Calculated properties

| compound | method | nearest surface Cu distance from adsorbate C [Å] | longest C–C bond in the adsorbed species [Å] |
|---|---|---|---|
| cyclo-CCHCHCHCHCH adsorbed on Cu(111) | rev-vdW-DF2 | 1.98 | 1.43 |